DFT results

Q: What does HSE06@PBE give for a (11$\bar{2}$0)-oriented ordered K$_2$Se$_{0.5}$Te$_{0.5}$ surface in R$\bar{3}$m (8.3 Å slab)?
A: The calculated band gap is 2.40 eV.